HSEsol predicts that Li on Zn's site in InGaZnO4 in P2/m (with its cations ordered, in its lowest form at each charge) (remark: the supercell may bias an open shell's anisotropy; not checked against measurements) has a biaxial strain coefficient of the formation energy, (001) plane, tensile strain positive, charge state q = 0 of 26 meV/% and a strain coefficient of the formation energy for uniaxial stress along [100], tension positive, charge state q = 0 of -3 meV/%.

HSE06 + Boltzmann transport with a constant mean free path gives CrB-type scandium monosilicide (r²SCAN geometry, c < a < b setting) (remark: the same calculation in r2SCAN missed its lab check; so anisotropic that a polycrystal's value can lie far from the mean) a single-band carrier concentration at 295 K from the absolute value of the mean R$_{H}$ of 5.20 ×10²² cm⁻³ and a 295 K Hall mobility per nm of MFP of 0.809 cm²/Vs.

PBEsol predicts that wz-AlN:Mg,Ti with 8.33% Mg and 8.33% Ti as percentages of all cation sites ((0001) layer biaxially strained by -3%, one Al$_{40}$Mg$_{4}$Ti$_{4}$N$_{48}$ quasirandom cell, no configurational averaging) (remark: not checked against measurements) has an ε$_{11}$^S (static, ⊥ c) of 8.75 and an ε$_{zz}$ (static, z ∥ c) at constant strain of 10.76.

PBEsol predicts that Bi2Te3-type In2Te3 in R-3m (r2SCAN structure) (remark: without dispersion, so weakly bound layers or chains may lie too far apart) has an average Fermi velocity of 5.40 ×10⁵ m/s.

HSE06 (partly with r2SCAN force constants) + T-matrix and Boltzmann transport gives an antimony substitutional on silicon in zinc blende Ge$_{0.5}$Si$_{0.5}$ (ordered structure, +1 charge state, electron-phonon scattering neglected) (remark: the same calculation in r2SCAN missed its lab check on dopants that give free carriers; the real, disordered material conducts heat much less well) a defect concentration at which κ$_{latt}$(300 K) is 10% below its defect-free value of 2.8e+18 cm^-3 and a defect concentration at which κ$_{latt}$(300 K) is 50% below its defect-free value of 6e+19 cm^-3.

r2SCAN+rVV10 gives Sn_2 supported on the 0.25 ML (2×2) phase of hcp-bound O on Ru(0001) (minimum-energy configuration found, non-reacted with the surface) (remark: this method missed its lab check; the slab's magnetism may be an artefact) a binding energy per atom relative to isolated adatoms (positive = bound) of -0.04 eV, a single-atom removal energy, referenced to an isolated adatom on the surface of -0.07 eV and a cluster binding energy per atom with respect to atoms in vacuum (> 0 if bound) of 4.22 eV.

harmonic transition-state theory on rev-vdW-DF2 predicts that the elementary step CH$_{3}$NH* + * → CH$_{2}$NH* + H* on Co(0001) (remark: this method missed its lab check on barriers) has a log10 k$_{fwd}$ (s⁻¹) at 200 °C of 7.0, a log10 k$_{fwd}$ (s⁻¹) at 300 °C of 8.0, a log10 k$_{fwd}$ (s⁻¹) at 400 °C of 8.7 and a log10 of the site-normalized backward rate constant in s⁻¹ at unit coverages, 300 °C of 6.2.

rev-vdW-DF2//r2SCAN+rVV10 predicts that the reaction Hf(NMe2)4 → C8H23HfN4* + H* (by C-H scission; Hf(NMe2)4 = tetrakis(dimethylamido)hafnium) at a full inhibitor layer of CF3COOH (bound by CF3COOH → C2O2F3* + ½ H2; 6.1 per nm²) on clean (111) surface of copper (surface cell area 1.48 nm²) (remark: not checked against measurements; a higher saddle may lie on the way; a surface atom is drawn up, over an unknown barrier; an unconfirmed saddle; the inhibitors move aside, over an unknown barrier) has a transition-state energy referenced to the reactants at infinite separation of 2.34 eV.

r2SCAN+rVV10 predicts that an adsorbed Cu5 cluster on fully passivated Si(100)-(2×1) with one Si–OH and one Si–H bond per dimer and every OH on the same side of the dimer row (minimum-energy piled-up or vertical arrangement) (remark: an atom lies within the surface) has a shortest Cu-Cu bond length in the cluster of 2.29 angstrom, a shortest interatomic distance to H in the surface of 1.65 angstrom, a Q$_{Bader}$ of the cluster of 0.05 e, a cluster net spin magnetic moment from Hirshfeld analysis of 0.0 μ_B and a cluster–support adhesion energy, E$_{adh}$ (gas-phase cluster fixed in the adsorbed geometry as reference, positive for binding) of 5.61 eV.

LDA predicts that polar o-HfO$_{2}$ with 6.25% of the cations replaced by Sc and 1.56% of the O sites left vacant as compensation ((001) film, +3% biaxial strain, Hf$_{30}$Sc$_{2}$O$_{63}$ SQS cell, single domain, axis 1 = long axis, axis 3 ∥ P (fluorite reference)) (remark: not checked against measurements) has an elastic constant C$_{44}$ of 83 GPa, an elastic constant C$_{55}$ of 68 GPa and an elastic constant C$_{66}$ of 101 GPa.

PBE0-D3(BJ) predicts that the gas-phase reaction RuCl2 → RuCl + Cl (remark: not checked against measurements; spin-orbit coupling is treated only roughly) has a bond-breaking enthalpy at 298 K of 402.9 kJ mol⁻¹ and a ΔS$_{rxn}$ at 298 K and 1 bar of 125 J/(mol K).

HSE06 + Boltzmann transport with a constant mean free path predicts that SnP in I4mm (r2SCAN structure) (remark: the same calculation in r2SCAN missed its lab check; so anisotropic that a polycrystal's value can lie far from the mean) has a low-field Hall coefficient R$_{0}$ for H ∥ a at T = 295 K of -2.97 ×10⁻¹⁰ m³/C, a normal Hall coefficient at 295 K in a weak magnetic field parallel to c (negative for n-type conduction) of -2.79 ×10⁻¹⁰ m³/C and an ordinary ⟨R$_{H}$⟩ (295 K, B → 0, orientation average) of -2.91 ×10⁻¹⁰ m³/C.